| Crystal | Symmetry | System | Method | Remark | Result |
|---|---|---|---|---|---|
| Pd adatom on Mo(110) | - | - | r2SCAN+rVV10 | - | distance to the nearest Mo atom (at its lowest site) 2.55 Å; height above the clean surface's outermost atom (at its lowest site) 1.95 Å; Bader charge (at its lowest site) -0.56 e; magnitude of its Hirshfeld spin moment (at its lowest site) 0.00 μB |
| baddeleyite-type HfO2 | - | complex of an O vacancy and Si replacing Hf, charge -1, spin 1/2, on the O site with 3 Hf at a mean 2.08 Å, about C1 symmetry, nucleus: O with 3 Hf at 2.04 to 2.14 Å, 2.88 Å from the atom with the most spin | DD-PBE0 on HSE06 geometries | - | isotropic ¹⁷O hyperfine coupling a -15.7 MHz; axial ¹⁷O hyperfine coupling b (A∥ = a + 2b) -1.53 MHz; quadrupole coupling eQVzz/h of ¹⁷O -0.86 MHz; net spin on the atom (in its Voronoi cell) 0.023 electrons |
| gas-phase reaction BMe2(vinyl) → BMe2 + vinyl | - | - | ωB97M-V//PBE0-D3(BJ) | not checked against measurements | bond dissociation enthalpy at 298 K 481.4 kJ/mol; Gibbs energy of reaction at 298 K and 1 bar 427 kJ/mol; Gibbs energy of reaction at 500 K and 1 bar 389 kJ/mol; Gibbs energy of reaction at 700 K and 1 bar 351 kJ/mol |
| gaseous BH3(CO) | - | name: carbonyltrihydridoboron | ωB97X-D3(BJ) | - | zero-point energy 1.008 eV; lowest harmonic wavenumber 306 cm-1; highest harmonic wavenumber 2566 cm-1 |
| tetragonal polymorph of Hf0.5Zr0.5O2 (P42/nmc) with cerium replacing 25% of the host cations | - | stress-free, one quasi-random Hf12Zr12Ce8O64 cell | PBEsol | the same calculation in r2SCAN+rVV10 missed its lab check | energy relative to the polar Pca21 phase -3.4 meV per formula unit |
| the gas-phase dissociative electron attachment e⁻ + B(tBu)Cl2 → B(tBu)Cl + Cl⁻ | - | - | CCSD(T)//ωB97X-D3(BJ) | not checked against measurements | thermochemical threshold energy at 0 K 1.67 eV |
| gaseous InBr2(SMe2) | - | name: dibromo(dimethyl sulfide)indium | ωB97M-V//ωB97X-D3(BJ) | not checked against measurements | adiabatic ionization energy 6.66 eV |
| interstitial O near the interface of HfO2/SiO2 on Si(001) | - | 1.1 Å into the amorphous SiO2 from interface 1, the upper (001) face of Si against SiO2, bonded to 2 Si at charge 0, bonded to 2 Si at charge -2 | HSE06 | one site in one model; shallow levels aren't counted; the defect moves or rebonds away from this site; its depth differs with its charge | stable charge with the Fermi level at the VBM of Si 0.00 e; stable charge with the Fermi level at the CBM of Si -2 e |
| an O vacancy holding one H in amorphous InGaZnO4 (cooled at 270 K/ps) | - | mean over 3 sites with 2 In + 1 Ga + 1 Zn around the site | HSE06 | a learned potential made the glass; not checked against measurements; in r2SCAN it would probably ionise first at some sites | lowest single-hop barrier (charge +1, from H on metal to a hydroxyl) 1.12 eV; lowest single-hop barrier (charge +1, H moves among the metals) 1.81 eV |
| Au4Ca3 | R-3 | r2SCAN structure | PBEsol | - | product ρλ of resistivity and mean free path (constant mean free path, along a) 23.8 ×10⁻¹⁶ Ω m²; product ρλ of resistivity and mean free path (constant mean free path, along c) 19.9 ×10⁻¹⁶ Ω m²; product ρλ of resistivity and mean free path (constant mean free path, from the conductivity's mean over directions) 22.3 ×10⁻¹⁶ Ω m² |
| one Ca atom on free-standing pristine monolayer 1T-HfS2 | - | - | r2SCAN+rVV10 | this method missed its lab check | binding energy (at its deepest site, against the free atom, positive if bound) 3.68 eV; energy relative to bulk Ca (at its deepest site) -1.44 eV |
| gaseous Ge(NH2) | - | name: amidogermanium | ωB97X-D3(BJ) | - | harmonic wavenumber (mode 1 of 6 in ascending order) 486 cm-1; harmonic wavenumber (mode 2 of 6 in ascending order) 703 cm-1; harmonic wavenumber (mode 3 of 6 in ascending order) 718 cm-1; harmonic wavenumber (mode 4 of 6 in ascending order) 1576 cm-1; harmonic wavenumber (mode 5 of 6 in ascending order) 3576 cm-1; harmonic wavenumber (mode 6 of 6 in ascending order) 3674 cm-1 |